compound; functional; remark; nearest-neighbor Ti distance at the saddle point of the minimum-barrier hop [angstrom]; perpendicular height at the transition state for the most favourable hop, referenced to the clean surface's highest atom [angstrom]; adatom local spin magnetic moment, magnitude, by Hirshfeld analysis at the saddle of the minimum-barrier hop [Bohr magnetons]
a single Mn adatom on Ti(0001) under 3% of biaxial tension; GGA-PBEsol; functionals disagree on its spin; 2.08; 1.38; 0.23